Computed values

formula; system; method; remark; quadrupole coupling C_Q of ¹¹⁵In [MHz]
glassy InGaZnO4; "In atom (bonded to 6 O; 2.51 Å from the defect) at interstitial H (charge -1; as a hydroxyl; nearest metals In at 2.5 Å, In at 2.5 Å, In at 2.6 Å, Zn at 2.9 Å and Ga at 3.1 Å)"; LAK on r2SCAN geometries; "such values missed their lab check, which had only other elements; a learned potential made the glass; metals trap two of the electrons, and in HSE06 such forms are almost never as stable as charge +1; includes a lasting rearrangement of the glass"; 133